Simulation summary

According to rev-vdW-DF2, BH2OC(CF3)(CHC(CF3)(O))* on Rh(211) has a d_max(O-C) within the adsorbate of 1.42 Å, a length of the longest C-C bond within the adsorbed species of 1.55 Å and a d_max(C-F) within the adsorbate of 1.36 Å.